Calculated properties

Within r2SCAN+rVV10, the reaction Se-Se + HCl → Se-Cl + H-Se of one molecule with one Se-Se bond in amorphous GeSe2 (at one 2.35 Å bond picked as typical, with the attacked Se bonded to 1 Se and 1 Ge, and the leaving Se to 1 Se and 1 Ge at an angle of 99° to the bond, in the product) (remark: a learned potential made the glass) is found to have a separation between the attacked Se and the departing Se of 3.87 Å, a distance between the attacked Se and the Cl of the molecule of 2.20 Å, a Cl(molecule)–H(transferred) distance of 4.28 Å and a r(leaving Se···transferred H) of 1.56 Å.